Calculated properties

| Formula | System | Method | Length of the newly formed Hf-O bond in the product [Å] |
|---|---|---|---|
| α-cristobalite SiO2(101) with 4.9 single Si-OH groups per nm² | reaction O-Hf(NEtMe)(OH)2* + H2O → O-Hf(OH)3* + HNEtMe (co-reactant's ligand exchange; following O-H* + Hf(NEtMe)4 → O-Hf(NEtMe)3* + HNEtMe and then O-Hf(NEtMe)3* + H2O → O-Hf(NEtMe)2(OH)* + HNEtMe and then O-Hf(NEtMe)2(OH)* + H2O → O-Hf(NEtMe)(OH)2* + HNEtMe; the grafted Hf is bonded to one O and one OH of the surface), 1.63 nm² surface cell | r2SCAN+rVV10 | 1.91 |